Calculated properties

When the reaction O-Ti(C5H5)(NMe2)2* + O3 → O-Ti(NMe2)2(C5H5O3)* (oxidant's insertion; following O-H* + TiCp(NMe2)3 → O-Ti(C5H5)(NMe2)2* + HNMe2; the grafted Ti is bonded to one O of the surface) on OH-terminated α-cristobalite SiO₂(101), 4.9 single SiOH/nm² (in-plane supercell area 1.63 nm²) is calculated with transition-state theory on rev-vdW-DF2//r2SCAN+rVV10 (remark: not checked against measurements; a higher saddle may lie on the way; one determinant describes ozone poorly), the log10 of the rate of crossing the barrier in s⁻¹ (from the gas at 1 Torr, per free site, 200 °C) is 3.4, the log10 of the rate of crossing the barrier in s⁻¹ (from the gas at 1 Torr, per free site, 300 °C) is 3.0 and the log10 of the rate of crossing the barrier in s⁻¹ (from the gas at 1 Torr, per free site, 400 °C) is 2.8. When Cl on N's site in BN (F-43m) (charge +2) is calculated with HSE06 (partly with r2SCAN force constants) + T-matrix (remark: not checked against measurements; the defect's scattering is probably a little low; a charged defect's resonance can depend on the cell's size; from a small supercell, whose images affect the defect strongly), the lowest resonant phonon-scattering frequency (sharp or broad, from the scattering phase shifts) is 12 THz. We ran ωB97M-V/SMD//B3LYP-D4 with 12 explicit outer waters and a learned potential's vibrations on the aqueous conversion of [Sr(C4H4O6)(OH)(H2O)5]⁻ (dodecahedral, singlet, ligand bound by 2 carboxyl O, protonated at alcohol O ×2) to [Sr(C4H4O6)(OH)(H2O)3]⁻ (capped trigonal prismatic, singlet, ligand bound by 2 alcohol OH and 1 carboxyl O, protonated at coordinated alcohol O ×2) (balanced by liquid water; ligand, in any protonation state: L-tartrate) (remark: not checked against measurements; unsure by about 10 kJ/mol) and found that its standard Gibbs energy change at 25 °C is 2.0 kJ/mol. We ran r2SCAN meta-GGA on In in fcc Cu at the Σ = 11 symmetric tilt boundary, GB plane (332), rotation axis [1-10] (Cu-site substitution at the site of greatest compression, GB area per solute 1.20 nm²) (remark: this method missed its lab check) and found that its segregation energy from a substitutional site in bulk Cu (negative if bound) is 0.00 eV.